Simulation summary

When the reaction Cl* + H* → HCl(g) (recombinative desorption) at the two atoms of the upper terrace's last dimer (Si-Cl and Ge-H) on otherwise clean Si(001)-(2×1) with rebonded SB step edges (4.73 nm² simulation cell) is calculated with r²SCAN+rVV10 (remark: a bare dimer is flat rather than buckled in some state; a structure isn't fully relaxed; other bonds change too; the steps were kept buckled, though a level form with spins is lower in some methods), the zero-point correction to the reaction energy (to the separated products) is -0.07 eV.
When the etch step (*F)2(*O)(*OH)2AlF → the surface without it + AlF3(g) (AlF3 leaving; once the site has reacted with 3 HF) on clean alpha-Al2O3 (1-102) (lateral cell size: 1.22 nm²) is calculated with r²SCAN+rVV10 (remark: other bonds change too), the zero-point correction to the reaction energy (to the separated products) is -0.01 eV.
When the reaction Nb-O + H2 → Nb-H + H-O of one molecule with one Nb-O bond in amorphous Nb2O5 network (one typical bond, r = 2 Å, θ(Nb–O–Nb) = 163°, nearest neighbors of attacked Nb: 6 O, of leaving O: 2 Nb) is calculated with r²SCAN+rVV10 (remark: a learned potential made the glass; other bonds change too; reducing the cations instead may be far more favourable; the attacked bond doesn't fully break), the zero-point correction to the reaction energy (from the free gas and the empty glass) is 0.25 eV.
When the reaction SiCl3* + H* → SiCl2* + HCl(g) (elimination from an adsorbed fragment; the group's Cl leaves with the other site's H) at two bonded surface atoms (Ge-SiCl3 and Ge-H) on otherwise H-saturated Ge(110) (1.36 nm² simulation cell) is calculated with r²SCAN+rVV10 (remark: a state with two lone dangling bonds may have a lower, spin-polarized form; other bonds change too), the zero-point correction to the reaction energy (to the separated products) is -0.05 eV.